Calculated properties

Formula, Space group, Case, Method, Remark, Result, measured
TaNbCN, R-3m, +3.6% uniaxial strain along [0001], PBEsol, -, density of states within about 0.2 eV of the Fermi energy 0.310 states/eV per atom; ΔE vs. the undeformed cell 16.63 meV atom⁻¹; uniaxial tensile stress (negative in compression) 13.86 GPa, -
AgIn₅, "Cmmm, no. 65", "ε_biax = +1.6% in the (100) plane, all other strains zero", PBEsol, -, density of states within about 0.2 eV of the Fermi energy 0.436 states/eV per atom; ΔE vs. the undeformed cell 3.983 meV atom⁻¹; mean biaxial stress (tension positive) 1.592 GPa, -
AlBi₂Se₄, "R3̄m, no. 166", -, HISS, -, density of states within about 0.2 eV of the Fermi energy 0.303 states/eV per atom, -
Mo₂Ir₃Co₃, "Pm, no. 6", -, MVS, -, density of states within about 0.2 eV of the Fermi energy 0.624 states/eV per atom; degree of spin polarisation around E_F -12.69 %; largest on-site spin moment 1.477 Bohr magnetons, -
K₂BaPtO₄, "I4̄m2, no. 119", -2% (001) biaxial strain, PBEsol, -, density of states within about 0.2 eV of the Fermi energy 1.351 states/eV per atom; ΔE vs. the undeformed cell 8.589 meV atom⁻¹; mean biaxial stress (tension positive) -4.245 GPa, -
Co₂Cu₄AgAl, "Pmm2, no. 25", -, PBEsol, -, density of states within about 0.2 eV of the Fermi energy 0.783 states/eV per atom; degree of spin polarisation around E_F -50.48 %; largest on-site spin moment 1.375 Bohr magnetons, -
Rh₄Ni₃, "Cm, no. 8", P = 7.5 GPa, PBEsol, -, density of states within about 0.2 eV of the Fermi energy 1.601 states/eV per atom; degree of spin polarisation around E_F -8.32 %; largest on-site spin moment 0.440 Bohr magnetons, -
CrAu₇, "P4/mmm, no. 123", -, HLE17, -, density of states within about 0.2 eV of the Fermi energy 0.269 states/eV per atom; degree of spin polarisation around E_F 1.53 %; largest on-site spin moment 4.240 Bohr magnetons, -
Sb₄SSe₅, "C2/m, no. 12", -3.6% (001) biaxial strain, TPSS, -, density of states within about 0.2 eV of the Fermi energy 0.221 states/eV per atom, -
TaMnAl₂, "P4/mmm, no. 123", -, r2SCAN, doubtful: it relaxed to a cell whose proportions differ from the given one's by over 8%, density of states within about 0.2 eV of the Fermi energy 0.465 states/eV per atom; ⟨v_F⟩ 4.551 10⁵ m/s; degree of spin polarisation around E_F -29.04 %; modulus of rigidity (Hill average) 79.45 GPa; Young's modulus (Voigt–Reuss–Hill average) 197.7 GPa; elastic modulus C11 307.4 GPa, -
cubic Laves phase ScNi₂, -, -2% uniaxial strain parallel to [001], PBEsol, -, density of states within about 0.2 eV of the Fermi energy 0.711 states/eV per atom; ΔE vs. the undeformed cell 2.315 meV atom⁻¹; uniaxial tensile stress (negative in compression) -2.799 GPa, -
Ti₂ZnGa, "P4/mmm, no. 123", +1.2% (001) biaxial strain, AM05, -, density of states within about 0.2 eV of the Fermi energy 0.899 states/eV per atom; ⟨v_F⟩ 2.515 10⁵ m/s; ΔE vs. the undeformed cell 1.403 meV atom⁻¹; mean biaxial stress (tension positive) 1.258 GPa, -
Y₂Ir₆B, "Fm3̄m, no. 225", "ε_biax = +2% in the (001) plane, all other strains zero", r2SCAN, -, density of states within about 0.2 eV of the Fermi energy 0.454 states/eV per atom; mean biaxial stress (tension positive) 9.774 GPa, -
Pt2In3, P-3m1, "-4.5% uniaxial strain along [0001], other dimensions held", HSE06, -, density of states within about 0.2 eV of the Fermi energy 0.181 states/eV per atom, -
LaAuAg, "I4mm, no. 107", -, PBEsol, -, density of states within about 0.2 eV of the Fermi energy 0.524 states/eV per atom; ⟨v_F⟩ 5.920 10⁵ m/s, -
NdCuSn3, I4mm, -, WC, not the ground state; doubtful, density of states within about 0.2 eV of the Fermi energy 3.498 states/eV per atom; degree of spin polarisation around E_F 90.85 %, -
BaAg₂AlSe₄, "I4̄2m, no. 121", -, HISS, -, density of states within about 0.2 eV of the Fermi energy 0.322 states/eV per atom, -
TaRu, P4/mmm, -, WC, -, density of states within about 0.2 eV of the Fermi energy 1.010 states/eV per atom; ⟨v_F⟩ 4.803 10⁵ m/s, -
HfTa₂Zn₃, "P4/mmm, no. 123", -, LDA, -, density of states within about 0.2 eV of the Fermi energy 0.466 states/eV per atom, -
MgIr2Ga2, P4/mbm, -, OFR2, -, density of states within about 0.2 eV of the Fermi energy 0.246 states/eV per atom, -
CuIn₂Bi, "R3m, no. 160", +1.2% (0001) biaxial strain, HSE06, -, density of states within about 0.2 eV of the Fermi energy 0.348 states/eV per atom; ⟨v_F⟩ 10.81 10⁵ m/s, -
ScPd₂Cd, "Fm3̄m, no. 225", -, PBEsol, -, density of states within about 0.2 eV of the Fermi energy 0.577 states/eV per atom; ⟨v_F⟩ 6.256 10⁵ m/s; modulus of rigidity (Hill average) 20.60 GPa; Young's modulus (Voigt–Reuss–Hill average) 58.76 GPa; elastic modulus C11 133.8 GPa; elastic modulus C12 131.8 GPa, -
Ag₇Al, "P1̄, no. 2", -, HSE06, -, density of states within about 0.2 eV of the Fermi energy 0.223 states/eV per atom, -
FeMoF6, R-3, on the lattice of CuMoF6, MS-B86bl, -, density of states within about 0.2 eV of the Fermi energy 1.125 states/eV per atom; degree of spin polarisation around E_F 38.77 %; largest on-site spin moment 3.928 Bohr magnetons, -
La₄NiPt₃Sn₂, "Cm, no. 8", +1% (010) biaxial strain, v2-sregTM, -, density of states within about 0.2 eV of the Fermi energy 0.678 states/eV per atom, -
RuN₄, "P1̄, no. 2", -, PBEsol, -, density of states within about 0.2 eV of the Fermi energy 0.334 states/eV per atom, -
iron monosilicide, "P6₃/mmc, no. 194", relaxed from the NiAs structure type, WC, -, density of states within about 0.2 eV of the Fermi energy 0.894 states/eV per atom; ⟨v_F⟩ 3.212 10⁵ m/s; degree of spin polarisation around E_F 13.47 %, -
molybdenum oxide dibromide, "C2/m, no. 12", +3.6% (100) biaxial strain, r2SCAN+rVV10, -, density of states within about 0.2 eV of the Fermi energy 0.423 states/eV per atom; ΔE vs. the undeformed cell 43.66 meV atom⁻¹; mean biaxial stress (tension positive) 8.507 GPa, -
Sn5Si3, P-4m2, +3.38% shear strain between [110] and [001], r2SCAN, -, density of states within about 0.2 eV of the Fermi energy 0.081 states/eV per atom; ΔE vs. the undeformed cell 4.077 meV atom⁻¹; shear stress σ_s 1.330 GPa, -
HgCu₈, "I4/mmm, no. 139", -, HSE06, -, density of states within about 0.2 eV of the Fermi energy 0.237 states/eV per atom, -
Cu₆InGe, "P4/mmm, no. 123", -, LDA, -, density of states within about 0.2 eV of the Fermi energy 0.294 states/eV per atom, -
CoPd, Pmma, +3% biaxial strain in the (001) plane, MS2, -, density of states within about 0.2 eV of the Fermi energy 0.659 states/eV per atom; ⟨v_F⟩ 3.999 10⁵ m/s; degree of spin polarisation around E_F -57.12 %; largest on-site spin moment 2.031 Bohr magnetons, "unstrained CoPd (phase not stated): ordered moment = 2 μB (for Co, neutron diffraction)"